{"compound": "vacant Ga site with added H near the interface between amorphous HfO2 and the amorphous InGa3Zn2O8 beneath it", "system": "3.0 Å deep in a-InGa3Zn2O8, measured from interface 1", "method": "r2SCAN meta-GGA", "remark": "one site in one model; the defect moves or rebonds away from this site; includes a wider rearrangement of the stack; the passivant doesn't stay bonded at the defect; its depth differs with its charge; not checked against measurements", "H binding energy relative to interstitial H 4.9 Å into a-InGa3Zn2O8, positive if bound, E_F at the VBM of a-InGa3Zn2O8 [eV]": 0.05}